DFT results

Within r2SCAN meta-GGA, Ba₆Sr₇Ca₁₆ (space group Fm3̄m) is found to have a volume per atom of 54.1 Å³ per atom.
Within r²SCAN+SOC, thionyl difluoride (space group P2₁/c) is found to have a valence-band spin splitting Δv of 0.00 meV, a coefficient α of the SOC-induced valence-band spin splitting of 0.00 eV Å, a conduction-electron spin splitting of 0.00 meV and a spin-splitting coefficient α for conduction electrons of 0.00 eV Å.
Within r²SCAN+U, KV₃F₉ (space group Amm2) is found to have a shortest V–F bond length of 1.95 Å and a shortest K–F bond length of 2.76 Å.
Within r2SCAN meta-GGA, Pd₂CuZn (space group Fm3̄m) is found to have an optical reflectivity R at 450 nm of 54 %, an optical reflectivity R at 550 nm of 59 %, an optical reflectivity R at 633 nm of 64 % and an optical reflectivity R at 650 nm of 64 %.